initially bare amorphous HfO2, with O replaced by 2 Cl at 0.8 per nm², recoil ejection of Cl from the surface, Cl recoil perpendicular to and away from the surface, site 0.44 Å below the outermost atom, 2 Cl–Hf surface bonds, cell area 1.19 nm², 0 K | r²SCAN molecular dynamics (remark: not checked against measurements; the fragment may still share charge with the slab where its flight was stopped; a learned potential made the glass; from the kinematics of one elastic head-on hit from behind, so not a sputtering threshold) | minimum He ion energy to give the threshold recoil 19.1 eV | minimum Ne ion energy to give the threshold recoil 7.54 eV | minimum Ar ion energy to give the threshold recoil 7.00 eV | minimum Kr ion energy to give the threshold recoil 8.34 eV | minimum Xe ion energy to give the threshold recoil 10.4 eV | minimum electron energy to give the threshold recoil 102 keV